Crystal  Space group  System  Method  Remark  Magnetic moment [μB per atom]  experiment
Rh₂FeSb  I4/mmm  -  PBEsol  -  0.82  Rh2FeSb (phase not stated): saturation moment per atom 0.7 μB (77 K, in 7 kOe)
GdMnFeSi₂  I4̄m2  -  r2SCAN  doubtful  1.88  -
Ba2HoSbO6  Fm-3m  -1.5% biaxial strain in the (001) plane  PBEsol  not the ground state  0.40  -
MnAlF5  Immm  +2.4% biaxial strain in the (100) plane  r2SCAN  -  0.71  -
nickel(II) tungstate  P2/c  +1% (001) biaxial strain  HSE06  not the ground state  0.33  -
TaNi  P4/mmm  at the lattice parameters of TaPt  PBEsol  -  0.00  -
Ba₂ScFeO₆  Fm3̄m  -  r2SCAN+SOC  not the ground state  0.30  -
NaMoTl₂F₆  Fm3̄m  +2% (111) biaxial strain  LDA (VWN)  -  0.30  -
HfTa₂MoO₆  R3  -  r2SCAN  doubtful: two programs disagree under PBEsol  0.20  -
Na₂NiO₂  P3̄m1  -  vdW-DF  -  0.27  -
Mn3Sn  Pm-3m  -  HISS  not the ground state  3.38  -
MgNiO₂  Pmmm  -4.5% strain applied along the [001] axis  AM05  -  0.00  -
MnRu₂Sn  R3̄m  at the lattice parameters of MnRu₂Ga  rev-vdW-DF2  -  0.00  -
Li₂CrO₂  P3̄m1  -  PBEsol  not the ground state  0.57  -
beta-NiMn  -  +1.5% strain applied along the [001] axis  PBEsol  -  2.15  -
Mn4Fe2GeSi  P-4m2  at 4 GPa  PBEsol  doubtful  0.51  -
AgErS₂  R3̄m  -  HSEsol  -  0.75  -
Cr2MoFe6Si3  Immm  -  optPBE-vdW  -  0.48  -
LiNi  R3̄m  at the lattice parameters of MgNi  HSE06  -  0.31  -
CrAlF₆  R3̄  -  PBEsol+U+SOC  -  0.37  -
BaGd₂O₃  C2/m  -  r2SCAN  -  0.00  -
antiperovskite Gd₃AlC  -  -3.6% (001) biaxial strain  LDA  -  4.23  -
Sr₂CrTaO₆  I4/m  -  PBEsol  not the ground state  0.30  -
Co₂Al₂PbSi  Imma  -  r2SCAN  -  0.19  -
Pt2Fe7  P-31m  -  HSE06  -  2.49  -
Ni2Pt  P-3m1  -  SOGGA11  -  0.56  -
half-Heusler VNiSb  -  at 2.5 GPa  r2SCAN+SOC  -  0.67  -
SnMn2S6  P-3m1  -  r2SCAN  -  0.67  -
MnTe₅  P2/m  -  AM05  -  0.00  -
LaBiRuAlO₆  R3  -  TM  -  0.10  -
Cs2MoBr5  P4/mmm  -  HISS  not the ground state  0.38  -
MnCo4Ga3  R-3m  -1.2% biaxial strain in the (0001) plane  LDA  -  0.55  -